First-principles data

When Zr<sub>3</sub>Rh<sub>2</sub>NiGa<sub>3</sub>(10-10) surface (P-62m, No. 189) (18.5 Å thick film) is calculated with DFT (LDA), the near-Fermi-level density of states (DOS, window half-width ≈ 0.2 eV) is 0.641 states/eV per atom.
When Hf<sub>2</sub>Ti<sub>2</sub>N<sub>3</sub> (C2/m, No. 12) is calculated with hybrid DFT (HSE06), the near-Fermi-level density of states (DOS, window half-width ≈ 0.2 eV) is 0.336 states/eV per atom.
When the (100) surface of PdAuAg4 (C2/m) (17.0 Å film) is calculated with hybrid DFT (HSE06), the near-Fermi-level density of states (DOS, window half-width ≈ 0.2 eV) is 0.220 states/eV per atom.
We ran DFT (r2SCAN) on IrPt<sub>8</sub>(110) surface (I4/mmm, No. 139) (11.7 Å thick film) and found that its near-Fermi-level density of states (DOS, window half-width ≈ 0.2 eV) is 1.713 states/eV per atom.
We ran DFT-PBEsol on PtCuGa<sub>4</sub>(101) surface (P4/mmm, No. 123) (13.5 Å thick film) and found that its near-Fermi-level density of states (DOS, window half-width ≈ 0.2 eV) is 0.389 states/eV per atom.
We ran optB88-vdW on Mg<sub>6</sub>RhBi<sub>2</sub>(10-10) surface (P-62m, No. 189) (7.0 Å thick film) and found that its near-Fermi-level density of states (DOS, window half-width ≈ 0.2 eV) is 0.241 states/eV per atom.
When LiZrSe2 (P-3m1) is calculated with DFT (LDA), the near-Fermi-level density of states (DOS, window half-width ≈ 0.2 eV) is 0.420 states/eV per atom and the Fermi velocity averaged over the Fermi surface is 5.032 10⁵ m/s.
When SrIr<sub>2</sub>As<sub>2</sub>(100) surface (I4/mmm, No. 139) (4.0 Å thick film) is calculated with DFT-PBEsol, the near-Fermi-level density of states (DOS, window half-width ≈ 0.2 eV) is 0.916 states/eV per atom.
When Sc<sub>2</sub>CoGa(110) surface (Fm-3m, No. 225) (9.0 Å thick film) is calculated with hybrid DFT (HSE06) (remark: not the ground state), the near-Fermi-level density of states (DOS, window half-width ≈ 0.2 eV) is 0.259 states/eV per atom, the spin polarization around the Fermi energy is -21.13 % and the maximum local spin moment is 1.797 μB.
We ran DFT (r2SCAN) on orthorhombic perovskite NaOsO<sub>3</sub>(001) surface (10.6 Å thick film) and found that its near-Fermi-level density of states (DOS, window half-width ≈ 0.2 eV) is 0.404 states/eV per atom.
We ran DFT (r2SCAN) on VFeSb(10-10) surface (P6<sub>3</sub>/mmc, No. 194) (11.3 Å thick film) and found that its near-Fermi-level density of states (DOS, window half-width ≈ 0.2 eV) is 0.838 states/eV per atom, its spin polarization around the Fermi energy is -0.92 % and its maximum local spin moment is 3.175 μB.
When TiRhCu (I4mm, No. 107) is calculated with HSE03, the near-Fermi-level density of states (DOS, window half-width ≈ 0.2 eV) is 0.249 states/eV per atom and the Fermi velocity averaged over the Fermi surface is 3.986 10⁵ m/s.
We ran DFT (r2SCAN) on Ca<sub>3</sub>Ni<sub>2</sub>Ga<sub>4</sub>(010) surface (C2/m, No. 12) (8.6 Å thick film) and found that its near-Fermi-level density of states (DOS, window half-width ≈ 0.2 eV) is 0.489 states/eV per atom.
We ran HSEsol on Hf<sub>2</sub>CoSn(100) surface (P2<sub>1</sub>/m, No. 11) (10.9 Å thick film) and found that its near-Fermi-level density of states (DOS, window half-width ≈ 0.2 eV) is 0.510 states/eV per atom.
When PdAu<sub>3</sub>Sn<sub>6</sub>(001) surface (P2<sub>1</sub>/c, No. 14) (19.2 Å thick film) is calculated with hybrid DFT (HSE06) (remark: doubtful), the near-Fermi-level density of states (DOS, window half-width ≈ 0.2 eV) is 0.316 states/eV per atom.
We ran DFT-PBEsol on Y<sub>3</sub>Sn<sub>7</sub>(010) surface (Cmmm, No. 65) (13.1 Å thick film) and found that its near-Fermi-level density of states (DOS, window half-width ≈ 0.2 eV) is 0.668 states/eV per atom.
We ran DFT (r2SCAN) on Sc<sub>3</sub>HfCu<sub>2</sub> (P4mm, No. 99) and found that its near-Fermi-level density of states (DOS, window half-width ≈ 0.2 eV) is 0.986 states/eV per atom, its spin polarization around the Fermi energy is 20.03 %, its arithmetic mean of the Voigt and Reuss shear moduli is 42.59 GPa, its Hill Young's modulus E<sub>H</sub> is 109.3 GPa, its elastic stiffness c11 is 143.4 GPa and its elastic stiffness c12 is 46.93 GPa.
We ran DFT (r2SCAN) on HfNb<sub>2</sub>Sn(100) surface (P2<sub>1</sub>/m, No. 11) (4.2 Å thick film) and found that its near-Fermi-level density of states (DOS, window half-width ≈ 0.2 eV) is 1.197 states/eV per atom.
When Ni<sub>2</sub>CuIn<sub>2</sub>(11-20) surface (P3m1, No. 156) (6.3 Å thick film) is calculated with DFT (r2SCAN), the near-Fermi-level density of states (DOS, window half-width ≈ 0.2 eV) is 0.609 states/eV per atom.
When Rh<sub>3</sub>Co<sub>4</sub> (R3m, No. 160) is calculated with DFT (r2SCAN), the near-Fermi-level density of states (DOS, window half-width ≈ 0.2 eV) is 1.040 states/eV per atom, the spin polarization around the Fermi energy is -41.02 % and the maximum local spin moment is 2.171 μB.
When the (110) surface of Nb3Cr (Fm-3m) (6.7 Å film) is calculated with hybrid DFT (HSE06) (remark: doubtful), the near-Fermi-level density of states (DOS, window half-width ≈ 0.2 eV) is 0.983 states/eV per atom.
We ran DFT (r2SCAN) on YbIn<sub>3</sub> (Pm-3m, No. 221) (remark: doubtful) and found that its near-Fermi-level density of states (DOS, window half-width ≈ 0.2 eV) is 0.504 states/eV per atom and its Fermi velocity averaged over the Fermi surface is 6.530 10⁵ m/s.
When CaCuO<sub>2</sub>(001) surface (Cmcm, No. 63) (5.7 Å thick film) is calculated with r2SCAN+D3(BJ)-ATM, the near-Fermi-level density of states (DOS, window half-width ≈ 0.2 eV) is 0.827 states/eV per atom.
When Sc<sub>2</sub>CoAl<sub>3</sub>(10-10) surface (P6<sub>3</sub>/mmc, No. 194) (9.1 Å thick film) is calculated with DFT (r2SCAN), the near-Fermi-level density of states (DOS, window half-width ≈ 0.2 eV) is 0.641 states/eV per atom.
When SrLa<sub>2</sub> (I4/mmm, No. 139) is calculated with AM05, the near-Fermi-level density of states (DOS, window half-width ≈ 0.2 eV) is 1.141 states/eV per atom, the Fermi velocity averaged over the Fermi surface is 3.001 10⁵ m/s, the arithmetic mean of the Voigt and Reuss shear moduli is 12.34 GPa, the Hill Young's modulus E<sub>H</sub> is 31.27 GPa, the elastic stiffness c11 is 48.01 GPa and the elastic stiffness c12 is -1.54 GPa.
When Y6GaSn2 (P-62m) is calculated with optB88-vdW, the near-Fermi-level density of states (DOS, window half-width ≈ 0.2 eV) is 1.669 states/eV per atom.
We ran hybrid DFT (HSE06) on Pt<sub>3</sub>Pd<sub>2</sub>Ga(010) surface (C2/m, No. 12) (4.2 Å thick film) and found that its near-Fermi-level density of states (DOS, window half-width ≈ 0.2 eV) is 0.607 states/eV per atom.
When SrPt<sub>2</sub>CuSi<sub>2</sub>(10-10) surface (P-3m1, No. 164) (14.4 Å thick film) is calculated with hybrid DFT (HSE06), the near-Fermi-level density of states (DOS, window half-width ≈ 0.2 eV) is 0.333 states/eV per atom.
We ran DFT-PBEsol on Ti<sub>2</sub>Si(10-10) surface (P-62m, No. 189) (17.7 Å thick film) and found that its near-Fermi-level density of states (DOS, window half-width ≈ 0.2 eV) is 0.843 states/eV per atom.
We ran hybrid DFT (HSE06) on VCo<sub>3</sub>Ga<sub>2</sub>(101) surface (P4/mmm, No. 123) (10.4 Å thick film) and found that its near-Fermi-level density of states (DOS, window half-width ≈ 0.2 eV) is 0.295 states/eV per atom.
When the (11-20) surface of WMo3Ru4 (P-6m2) (6.9 Å film) is calculated with hybrid DFT (HSE06) (remark: doubtful), the near-Fermi-level density of states (DOS, window half-width ≈ 0.2 eV) is 0.837 states/eV per atom.
We ran DFT-PBEsol on Nb<sub>2</sub>Sn<sub>3</sub>(001) surface (Cmce, No. 64) (7.1 Å thick film) and found that its near-Fermi-level density of states (DOS, window half-width ≈ 0.2 eV) is 0.698 states/eV per atom.